Computed values

compound & space group & system & method & remark & result \\
\hline
InGaZnO₄ in a low-density amorphous state at 4.75 g/cm³ & - & O atom (neighbours Ga at 1.92 Å (which has 4 O), In at 2.16 Å (5 O), In at 2.26 Å (5 O), In at 2.49 Å (5 O); 2.73 Å from the defect) at an O vacancy holding one H (charge +1; as H on metal; the missing O was bonded to 2 In, 1 Ga and 1 Zn; nearest metals Ga at 2.0 Å, In at 2.0 Å, In at 2.5 Å, Zn at 2.8 Å and Zn at 3.5 Å) & HSE06 ΔSCF on r2SCAN geometries & not checked against measurements; a learned potential made the glass; without the cell's charged background, about 0.2 eV higher per unit of positive charge & O 1s binding energy relative to the average for oxygen in the defect-free film 0.79 eV \\
ZnO(0001) (wurtzite, hydroxylated, 5.6 bridging OH/nm²) & - & O atom (in HOZn; bonded to H and Zn, and to Zn of the surface; accepting an H bond from O) of the adsorbed product of the step O-ZnEt* + H2O → O-Zn(OH)* + C2H6 (earlier: ZnEt2 binds at O-H and loses Et as C2H6), adsorption density 0.92 nm⁻² & r2SCAN ΔSCF on r2SCAN+rVV10 geometries & not checked against measurements; the slab has an unscreened polarization field; the product may have lower forms & oxygen 1s core-electron binding energy shift (ΔCEBE) from O bonded to 2 H in gaseous H₂O -5.32 eV; ΔBE_initial(O 1s) vs. O bonded to 2 H in H₂O(g) -1.87 eV; screening term in ΔEB(O 1s) relative to O bound to 2 H in H₂O(g) -3.45 eV \\
SiO2 on Si(001) & - & O atom (bonded to 2 Si at 1.60 to 1.61 Å with an angle of 129°; 5.3 Å into the amorphous SiO2 from the interface) in a stack & r2SCAN ΔSCF on HSE06 geometries & atoms' shifts narrowly missed their lab check; one small model of the interface & ΔBE(O 1s) vs. the amorphous SiO₂ interior mean -0.12 eV \\
bare NiAl(110) & - & O atom (bonded to N, and to Al of the surface) of intact adsorbed Co(CO)3(NO), coverage 1.08 per nm² & r2SCAN ΔSCF on r2SCAN+rVV10 geometries & not checked against measurements & chemical shift of the oxygen 1s binding energy relative to oxygen bonded to nitrogen in Co(CO)₃(NO) vapour, corrected by adding the work function of the adsorbate-free surface -5.10 eV; O 1s BE shift, initial-state part (adsorbate-free surface WF added, reference: O bonded to N in gas-phase Co(CO)₃(NO)) -2.75 eV; final-state component ΔE_final of the O 1s shift from O bonded to N in Co(CO)₃(NO) gas, after addition of the work function of the surface without adsorbate -2.35 eV \\
amorphous Al2O3 on amorphous SiO2 & - & O atom (bonded to 2 Si at 1.60 to 1.61 Å with an angle of 150°; 2.4 Å from the defect's centre; 6.4 Å into the amorphous SiO2 from the interface) at an O vacancy (charge 0; 5.9 Å into the amorphous SiO2 from the interface) in a stack & HSE06 ΔSCF & atoms' shifts narrowly missed their lab check; one small model of the interface; includes this model's interface dipole & O 1s chemical shift from the average binding energy in the bulk-like region of the amorphous Al₂O₃ in the absence of the defect 0.39 eV \\
SiO₂ on strained Si₀.₇₅Ge₀.₂₅(001) lattice-matched in plane to Si & - & O atom (bonded to 2 Si at 1.61 to 1.63 Å with an angle of 166°; 1.6 Å from the defect's centre; 0.4 Å into the amorphous SiO2 from the interface) at a Si dangling bond (backed by two Si and one O) (charge 0; spin moment 1 μB; 0.8 Å into the Si0.75Ge0.25 from the interface) in a stack & HSE06 ΔSCF & atoms' shifts narrowly missed their lab check; one small model of the interface; the alloy is an ordered stand-in; the mean of any spin-split line & O 1s chemical shift from the average binding energy in the bulk-like region of the amorphous SiO₂ in the absence of the defect -1.06 eV \\
α-cristobalite SiO₂(101) surface with 4.9 single silanol groups per nm² & - & O atom (in C4H11O2Si; bonded to C and Si; accepting an H bond from O) of the adsorbed product of the step O-Si(nPr)(OMe)2* + H2O → O-Si(nPr)(OH)(OMe)* + MeOH (earlier: Si(nPr)(OMe)3 binds at O-H and loses OMe as MeOH), adsorption density 0.61 nm⁻² & r2SCAN ΔSCF on r2SCAN+rVV10 geometries & not checked against measurements; the product may have lower forms & core-level O 1s binding-energy shift (relative to O bonded to C and Si in gaseous Si(nPr)(OMe)3) 0.26 eV; initial-state part of the O 1s shift (relative to O bonded to C and Si in gaseous Si(nPr)(OMe)3) 1.00 eV; final-state (screening) part of the O 1s shift (relative to O bonded to C and Si in gaseous Si(nPr)(OMe)3) -0.74 eV \\
amorphous In-Ga-Zn oxide (In:Ga:Zn = 3:1:2) & - & O atom (neighbours Ga at 1.88 Å (which has 3 O), Zn at 1.96 Å (4 O), In at 2.24 Å (5 O), Zn at 2.31 Å (4 O); 2.24 Å from the defect) at an O vacancy (charge 0; the missing O was bonded to 2 In, 1 Ga and 1 Zn; nearest metals Ga at 1.5 Å, In at 1.9 Å, Zn at 2.0 Å, In at 2.6 Å and Ga at 3.0 Å) & LAK ΔSCF on r2SCAN geometries & not checked against measurements; a learned potential made the glass & O 1s binding energy relative to the average for oxygen in the defect-free film 0.00 eV \\
SiO2 on Si0.5Ge0.5(001) strained to Si & - & O atom (bonded to 2 Si at 1.60 to 1.64 Å with an angle of 150°; 3.0 Å from the defect's centre; 4.2 Å into the amorphous SiO2 from the interface) at interstitial H (charge -1; 4.5 Å into the amorphous SiO2 from the interface) in a stack & HSE06 ΔSCF & atoms' shifts narrowly missed their lab check; one small model of the interface; the alloy is an ordered stand-in & O 1s chemical shift from the average binding energy in the bulk-like region of the amorphous SiO₂ in the absence of the defect -1.10 eV \\
clean NiSi(010) surface (indexed in Pnma with b as the shortest axis) & - & O atom (bonded to C, and to Si of the surface; O-C 1.36 Å, O-surface Si 1.71 Å) of intact adsorbed Mo(CO)6, adsorption density 0.89 nm⁻² & RPBE ΔSCF on r2SCAN+rVV10 geometries & not checked against measurements; the thin slab distorts; the surface is metastable, as it has a lower form; at best metastable, as a reacted form is lower; a bond of the surface opens & O 1s binding energy plus the adsorbate-free surface's work function, minus the 1s binding energy of O bonded to C in gaseous hexacarbonylmolybdenum -3.63 eV \\
Pt(111) (clean surface) & - & O atom (in MoO2; bonded to Mo; one of 2 alike) of the adsorbed product of the step MoO2Cl* → MoO2* + Cl* (earlier: MoO2Cl2 dissociates at its bond to Cl), adsorption density 0.94 nm⁻² & RPBE ΔSCF on r2SCAN+rVV10 geometries & not checked against measurements; the program warned about the relaxation's electronic state; the product may have lower forms & chemical shift of the oxygen 1s binding energy relative to oxygen bonded to molybdenum in MoO₂Cl₂ vapour, corrected by adding the work function of the adsorbate-free surface -3.59 eV \\
HfSiO₄ & I4₁/amd & missing silicon atom, charge -4, atom: O with 2 Hf at 1.93 to 1.97 Å, 1.7 Å from the defect & r2SCAN ΔSCF & such values missed their lab check & O 1s BE shift vs. pristine crystal -3.26 eV; initial-state contribution to the O 1s core-level shift relative to the perfect crystal -2.70 eV; final-state relaxation contribution to the O 1s BE shift from the perfect-lattice value -0.56 eV \\
Ir(111) with one fcc-bound O atom per four top-layer Ir atoms (2×2 periodicity) & - & O atom (bonded to N) of intact adsorbed NO, adsorption density 0.98 nm⁻² & PBEsol ΔSCF on r2SCAN+rVV10 geometries & not checked against measurements & O 1s CLS relative to O coordinated to 2 H in an isolated H₂O molecule, with the pre-adsorption surface work function added -1.31 eV \\
amorphous indium gallium oxide with an atomic In:Ga ratio of 1:5 & - & O atom (neighbours Ga at 1.80 Å (which has 4 O), Ga at 1.80 Å (4 O); 2.68 Å from the defect) at an O vacancy holding one H (charge -1; as H on metal; the missing O was bonded to 3 Ga; nearest metals Ga at 1.6 Å, In at 1.8 Å, Ga at 2.1 Å, Ga at 3.1 Å and Ga at 3.4 Å) & r2SCAN ΔSCF & not checked against measurements; a learned potential made the glass; metals trap two of the electrons, and in HSE06 such forms are almost never as stable as charge +1; without the cell's charged background, about 0.2 eV higher per unit of positive charge & O 1s binding energy relative to the average for oxygen in the defect-free film -0.89 eV \\
monoclinic ZrO₂ & - & interstitial oxygen, charge +2, atom: O with 2 O at 1.47 to 1.49 Å and 2 Zr at 2.29 to 2.60 Å, part of the defect & r2SCAN ΔSCF & such values missed their lab check; less sure, as charge may have moved towards the hole & O 1s XPS chemical shift vs. the mean of all oxygen sites in the defect-free crystal 5.64 eV; final-state relaxation contribution to the O 1s BE shift from the perfect-lattice O site average -0.38 eV \\
amorphous HfO2 on amorphous InGa3Zn2O8 & - & O atom (bonded to 3 Ga at 1.89 to 2.21 Å and 1 In at 2.19 Å; 6.1 Å into the amorphous InGa3Zn2O8 from the interface) in a stack & PBEsol ΔSCF on HSE06 geometries & atoms' shifts narrowly missed their lab check; one small model of the interface & ΔBE(O 1s) vs. the amorphous InGa₃Zn₂O₈ interior mean 0.39 eV; initial-state O 1s core-level shift with respect to the average line position inside the a-InGa₃Zn₂O₈ 0.42 eV; final-state contribution to the O 1s core-level shift relative to the mean line inside the amorphous InGa₃Zn₂O₈ -0.03 eV \\
bare W(110) & - & O atom (in CO; bonded to C, and to W of the surface) of reacted CO2 (split into CO (on W) and O (on W)), coverage 0.88 per nm² & r2SCAN ΔSCF on r2SCAN+rVV10 geometries & not checked against measurements; other products may be lower & chemical shift of the oxygen 1s binding energy relative to oxygen bonded to carbon in CO₂ vapour, corrected by adding the work function of the adsorbate-free surface -5.49 eV; O 1s BE shift, initial-state part (adsorbate-free surface WF added, reference: O bonded to C in gas-phase CO₂) -0.43 eV; final-state component ΔE_final of the O 1s shift from O bonded to C in CO₂ gas, after addition of the work function of the surface without adsorbate -5.06 eV \\
In₂O₃ in the amorphous state & - & O atom (neighbours In at 2.08 Å (which has 5 O), In at 2.14 Å (6 O), In at 2.18 Å (6 O), In at 2.41 Å (6 O)), pristine structure from quench run 1 & LAK ΔSCF on r2SCAN geometries & not checked against measurements; a learned potential made the glass & O 1s binding energy relative to the average for oxygen in the defect-free film 0.78 eV \\
amorphous In-Ga-Zn-O (In:Ga:Zn = 1:3:6) & - & O atom (neighbours Ga at 1.85 Å (which has 4 O), Ga at 1.85 Å (4 O), Zn at 2.02 Å (3 O); 3.46 Å from the defect) at an O vacancy (charge 0; the missing O was bonded to 1 Ga and 2 Zn; nearest metals Ga at 1.5 Å, Zn at 1.6 Å, Zn at 2.6 Å, Ga at 2.9 Å and Zn at 3.7 Å) & LAK ΔSCF on r2SCAN geometries & not checked against measurements; a learned potential made the glass; includes a lasting rearrangement of the glass & O 1s binding energy relative to the average for oxygen in the defect-free film -0.20 eV \\
sandwich of non-crystalline Al₂O₃ between TiN(001) slabs (oxygen content raised by 5.2 atoms per nm²) & - & O atom (bonded to 3 Al at 1.89 to 2.05 Å and 1 Ti at 2.21 Å; 2.3 Å from the defect's centre; 2.1 Å into the amorphous Al2O3 from the electrode's outer plane) at an O vacancy (3.9 Å into the amorphous Al2O3 from the electrode's outer plane) in a stack & LAK ΔSCF on r2SCAN geometries & atoms' shifts narrowly missed their lab check; one small model of the interface; the stack has a lower, rebuilt form; the shift's zero is unsure by a few tenths of an eV & ΔBE(O 1s) vs. the defect-free a-Al₂O₃ average at 3–5.5 Å from the metal -0.13 eV \\
4H-SiC & P63mc & O on C's site next to interstitial H, 4H polytype, charge +1, on the C site with 4 Si at 1.88 to 1.90 Å, atom: O with 3 Si at 1.76 to 1.97 Å, part of the defect & PBEsol ΔSCF on r2SCAN geometries & such values missed their lab check & O 1s core-level binding energy shift relative to substitutional O on the C site in charge state +2 -1.23 eV \\
rutile TiO₂ & - & hafnium at the titanium position, charge 0, atom: O with 2 Ti at 1.94 to 1.95 Å and 1 Hf at 2.05 Å, 2.1 Å from the defect & PBEsol ΔSCF on r2SCAN geometries & such values missed their lab check & O 1s BE shift vs. pristine crystal 0.05 eV \\
bare cubic TaN(100), distorted & - & O atom (bonded to H and C, and to Ta of the surface; donating an H bond to O) of intact adsorbed hexafluoroacetylacetone (enol), coverage 0.65 per nm² & RPBE ΔSCF on r2SCAN+rVV10 geometries & not checked against measurements; the thin slab distorts; the surface is metastable, as it has a lower form; the slab is probably too thin, so it may be 0.4 eV off & core-level O 1s binding-energy shift (relative to O bonded to H and C in gaseous Hhfac, after adding the adsorbate-free surface's work function) -3.37 eV \\
amorphous Al₂O₃ on an amorphous InGa₃Zn₂O₈ substrate & - & O atom (bonded to 1 Ga at 1.87 Å, 1 Hf at 1.97 Å and 1 Zn at 2.01 Å; bonded to the added Hf; 1.4 Å into the amorphous InGa3Zn2O8 from the interface) at Hf on Ga's site with added H (charge +2; 2.5 Å into the amorphous InGa3Zn2O8 from the interface) in a stack & PBEsol ΔSCF on HSE06 geometries & atoms' shifts narrowly missed their lab check; one small model of the interface; includes a wider rearrangement of the stack & ΔEB(O 1s) relative to the same atom in the defect-free system 0.22 eV; O 1s initial-state shift referenced to the same atom without the defect 0.27 eV; final-state component of the O 1s CLS vs. the same atom in the defect-free cell -0.05 eV \\
amorphous indium zinc oxide with an atomic In:Zn ratio of 5:1 & - & O atom (neighbours In at 2.17 Å (which has 5 O), In at 2.19 Å (6 O), In at 2.26 Å (5 O), In at 2.28 Å (5 O)), pristine structure from quench run 1 & r2SCAN ΔSCF & not checked against measurements; a learned potential made the glass & O 1s binding energy relative to the average for oxygen in the defect-free film 0.28 eV \\
monoclinic HfO2 & P21/c & Al on Hf's site next to Al on Hf's site, charge 0, atom: O with 1 O at 1.48 Å, 1 Al at 1.86 Å and 1 Hf at 2.36 Å, 1.9 Å from the defect & HSE06 ΔSCF on r2SCAN geometries & such values missed their lab check & O 1s binding energy shift with respect to the corresponding site in the pristine bulk 2.03 eV; O 1s XPS chemical shift vs. the mean of all oxygen sites in the defect-free crystal 2.29 eV \\
amorphous In-Ga-Zn-O (In:Ga:Zn = 2:1:2) & - & O atom (neighbours Ga at 1.82 Å (which has 4 O), Zn at 2.01 Å (4 O), In at 2.08 Å (4 O); 2.77 Å from the defect) at an O vacancy (charge +2; the missing O was bonded to 1 Ga and 3 Zn; nearest metals Ga at 2.1 Å, Zn at 2.2 Å, Zn at 2.3 Å, Zn at 2.7 Å and Zn at 3.2 Å) & LAK ΔSCF on r2SCAN geometries & not checked against measurements; a learned potential made the glass; includes a lasting rearrangement of the glass; without the cell's charged background, about 0.2 eV higher per unit of positive charge & O 1s binding energy relative to the average for oxygen in the defect-free film 0.57 eV \\
amorphous In-Ga-Zn-O (In:Ga:Zn = 1:3:2) & - & O atom (neighbours Ga at 1.95 Å (which has 5 O), Zn at 1.96 Å (4 O), Zn at 2.00 Å (4 O), In at 2.20 Å (5 O)), pristine structure from quench run 3 & LAK ΔSCF on r2SCAN geometries & not checked against measurements; a learned potential made the glass & O 1s binding energy relative to the average for oxygen in the defect-free film 0.04 eV \\
amorphous HfO₂ on single-layer MoS₂ & - & O atom (bonded to 3 Hf at 2.06 to 2.11 Å; 1.5 Å into the amorphous HfO2 from the interface) in a stack & HSE06 ΔSCF on HSE06+D3(BJ) geometries & atoms' shifts narrowly missed their lab check; one small model of the interface & ΔBE(O 1s) vs. the amorphous HfO₂ interior mean -0.16 eV \\
ordered Hf₀.₅Zr₀.₅O₂ & Pc & hydrogen–hydrogen complex (Hᵢ–Hᵢ), polar orthorhombic phase, Hf and Zr in alternate (001) planes, charge -2, atom: O with 2 Hf at 2.05 to 2.44 Å, 2 Zr at 2.09 to 2.33 Å and 2 O at 2.45 to 2.50 Å, 2.2 Å from the defect & r2SCAN ΔSCF & such values missed their lab check & O 1s binding energy shift with respect to the corresponding site in the pristine bulk -0.48 eV; O 1s XPS chemical shift vs. the mean of all oxygen sites in the defect-free crystal -0.70 eV; initial-state O 1s binding-energy shift with respect to the corresponding site in the pristine crystal -0.41 eV; screening contribution to the O 1s binding-energy shift with respect to the corresponding site in the pristine crystal -0.07 eV \\
(OH + H)/Si(100)-(2×1) (one pair per dimer, all OH on one side of the row) & - & O atom (in C2H4O2; bonded to C, and to Si of the surface) of reacted acetic acid (inserted into a surface Si-Si bond), adsorption density 0.85 nm⁻² & PBEsol ΔSCF on r2SCAN+rVV10 geometries & not checked against measurements; other products may be lower & chemical shift ΔEb of the oxygen 1s binding energy relative to oxygen bonded to carbon in AcOH vapour -2.02 eV \\
clean CoSi₂(111) with the surface stacking sequence Si/Co/Si & - & O atom (in CO; bonded to C) of reacted COS (split into CO (on Co) and S (on Co and Si)), adsorption density 0.91 nm⁻² & r2SCAN ΔSCF on r2SCAN+rVV10 geometries & not checked against measurements; other products may be lower & chemical shift of the oxygen 1s binding energy relative to oxygen bonded to carbon in COS vapour, corrected by adding the work function of the adsorbate-free surface -3.17 eV; O 1s BE shift, initial-state part (adsorbate-free surface WF added, reference: O bonded to C in gas-phase COS) 0.15 eV; final-state component ΔE_final of the O 1s shift from O bonded to C in COS gas, after addition of the work function of the surface without adsorbate -3.32 eV \\